Calculated properties

MgZn₅SSe₅ (#6) by r2SCAN → mh* (harmonic average over directions) 0.341 m_e
BaCu2SiSe2Te2 (C2) by rev-vdW-DF2 → mh* (harmonic average over directions) 1.332 m_e
Pb₃MgSe₂Te₂ (#160) by r2SCAN → mh* (harmonic average over directions) 0.183 m_e
CuAgGa₂Br₈ (#5) by HSE06 (remark: doubtful) → mh* (harmonic average over directions) 4.153 m_e